Simulation summary

Calculations on Ga2O3 (amorphous) (quenched sample no. 8, free of defects) with HSE06 ΔSCF on r2SCAN geometries (remark: such values missed their lab check; a learned potential made the glass) yield a shift of the average ΔBE (O 1s − Ga 2p) from its value in crystalline β-Ga2O3 of -0.12 eV.
With HSE06 ΔSCF on r2SCAN geometries, we obtain for amorphous 4:1:1 indium-gallium-zinc oxide (defect-free) (remark: such values missed their lab check; a learned potential made the glass) a change in mean BE(O 1s) − BE(Ga 2p), quenched minus crystalline β-Ga2O3, mean of 7 quenched samples of -0.43 eV, a Δ⟨BE(O 1s) − BE(Ga 2p)⟩ vs. crystalline β-Ga2O3, lowest of 7 quenched samples of -0.56 eV, a change in the mean O 1s − Ga 2p binding-energy difference relative to crystalline β-Ga2O3, highest of 7 quenched samples of -0.31 eV, a sample-to-sample variation (1σ) of the shift in the average O 1s minus Ga 2p binding-energy separation for 7 quenched samples of 0.09 eV, a sample-averaged shift (7 quenched samples) in the mean O 1s minus In 3d binding-energy difference, referenced to crystalline In2O3 of -0.02 eV and a minimum over 7 quenched samples of the change in the average O 1s minus In 3d binding-energy separation relative to crystalline In2O3 of -0.09 eV.
Calculations on an amorphous ternary oxide containing gallium and zinc in a mole ratio of 1 to 1 (quenched sample no. 5, free of defects) with r2SCAN ΔSCF (remark: such values missed their lab check; a learned potential made the glass) yield a shift of the average ΔBE (O 1s − Ga 2p) from its value in crystalline β-Ga2O3 of -0.13 eV and a change in the mean O 1s − Zn 2p binding energy difference relative to crystalline ZnO of -0.14 eV.
Calculations on an amorphous ternary oxide containing gallium and zinc in a mole ratio of 2 to 1 (quenched sample no. 7, free of defects) with HSE06 ΔSCF on r2SCAN geometries (remark: such values missed their lab check; a learned potential made the glass) yield a shift of the average ΔBE (O 1s − Ga 2p) from its value in crystalline β-Ga2O3 of -0.07 eV and a change in the mean O 1s − Zn 2p binding energy difference relative to crystalline ZnO of 0.12 eV.
Calculations on an amorphous ternary oxide containing gallium and zinc in a mole ratio of 1 to 5 (quenched sample no. 5, free of defects) with LAK ΔSCF on r2SCAN geometries (remark: such values missed their lab check; a learned potential made the glass) yield a shift of the average ΔBE (O 1s − Ga 2p) from its value in crystalline β-Ga2O3 of -0.13 eV and a change in the mean O 1s − Zn 2p binding energy difference relative to crystalline ZnO of -0.24 eV.